| compound | space group | case | theory | remark | E_surf [J/m²] |
|---|---|---|---|---|---|
| N4 Sc2 Zr3(10-10) slab | P-3m1, no. 164 | 11.1 Å thick film | HISS | doubtful: it includes the strain energy of another functional's geometry | 2.67 |